First-principles data

- WS2, sheet, two layers, turned 180°, S over S: PBE+D3(BJ) interlayer binding energy E$_b$ of the two sheets 0.364 J m-2
- SiSSe, sheet, two layers, turned 180°, Se over Se: PET-OMAD-S+D3(BJ) (machine-learned potential) interlayer binding energy E$_b$ of the two sheets 0.533 J m-2
- molybdenum disulfide, freestanding sheet, two monolayers stacked with a 180° twist, sulfur above sulfur: PBE+D3(BJ) interlayer binding energy E$_b$ of the two sheets 0.340 J m-2
- Hf$_2$N$_2$IBr, freestanding sheet, parallel-stacked bilayer, I on top of Hf: PBE+D3(BJ) interlayer binding energy E$_b$ of the two sheets 0.329 J m-2
- SnSSe, freestanding sheet, bilayer, 180° twist, Se on top of S: rev-vdW-DF2 interlayer binding energy E$_b$ of the two sheets 0.157 J m-2
- BiSbSe3, sheet, two layers, parallel, Se over Sb: r²SCAN+D3(BJ) interlayer binding energy E$_b$ of the two sheets 0.291 J m-2
- Bi2Te3, sheet, two layers, turned 180°, Te over a deeper Te: PBE+D3(BJ) interlayer binding energy E$_b$ of the two sheets 0.415 J m-2
- platinum diselenide, freestanding sheet, bilayer, 0° twist, Se over deeper-lying Se: PET-OMat-S+D3(BJ) (machine-learned potential) interlayer binding energy E$_b$ of the two sheets 0.646 J m-2
- platinum disulfide, freestanding sheet, bilayer, 180° twist, S above subsurface S: PBE+D3(BJ) interlayer binding energy E$_b$ of the two sheets 0.462 J m-2
- ScSbSe$_2$Te, freestanding sheet, bilayer, parallel stacking, Te above subsurface Se: PBE+D3(BJ) interlayer binding energy E$_b$ of the two sheets 0.427 J m-2
- GeBi$_2$Te$_4$, freestanding sheet, bilayer, 0° twist, Te over deeper-lying Te: LDA interlayer binding energy E$_b$ of the two sheets 0.285 J m-2
- WSSe, freestanding sheet, bilayer, 180° twist, S on top of Se: PET-OMat-S+D3(BJ) (machine-learned potential) interlayer binding energy E$_b$ of the two sheets 0.383 J m-2
- gallium(II) sulfide, freestanding sheet, bilayer, parallel stacking, S over S: PET-MAD-S 1.6+D3(BJ) (machine-learned potential) interlayer binding energy E$_b$ of the two sheets 0.173 J m-2
- ZrS2, sheet, two layers, turned 180°, S over S: LDA interlayer binding energy E$_b$ of the two sheets 0.165 J m-2
- WSTe, freestanding sheet, bilayer, 180° twist, S on top of W: LDA interlayer binding energy E$_b$ of the two sheets 0.354 J m-2
- Bi$_2$Se$_2$Te, freestanding sheet, parallel-stacked bilayer, Se on top of Te: LDA interlayer binding energy E$_b$ of the two sheets 0.331 J m-2
- AsSbSe$_2$Te, freestanding sheet, bilayer, parallel stacking, Se over Se: PBE+D3(BJ) interlayer binding energy E$_b$ of the two sheets 0.241 J m-2
- indium monotelluride, freestanding sheet, bilayer, parallel stacking, Te above a hollow site: PBE+D3(BJ) interlayer binding energy E$_b$ of the two sheets 0.302 J m-2
- BiSbTe$_3$, freestanding sheet, two monolayers stacked with a 180° twist, tellurium above tellurium: PET-OMAD-S+D3(BJ) (machine-learned potential) interlayer binding energy E$_b$ of the two sheets 0.392 J m-2
- ScBiSe2Te, sheet, two layers, turned 180°, Te over a deeper Se: PET-OMAD-S+D3(BJ) (machine-learned potential) interlayer binding energy E$_b$ of the two sheets 0.687 J m-2
- InGaSeTe, freestanding sheet, bilayer, parallel stacking, Se above a hollow site: MACE-MPA-0+D3(BJ) (machine-learned potential) interlayer binding energy E$_b$ of the two sheets 0.358 J m-2
- gallium selenide, freestanding sheet, parallel-stacked bilayer, Se on top of Ga: PET-OMat-S+D3(BJ) (machine-learned potential) interlayer binding energy E$_b$ of the two sheets 0.287 J m-2
- Sb2Se3, sheet, two layers, turned 180°, Se over Se: optB88-vdW interlayer binding energy E$_b$ of the two sheets 0.232 J m-2
- Ge$_2$SbScSe$_5$, freestanding sheet, bilayer, 180° twist, Se above subsurface Se: LDA interlayer binding energy E$_b$ of the two sheets 0.191 J m-2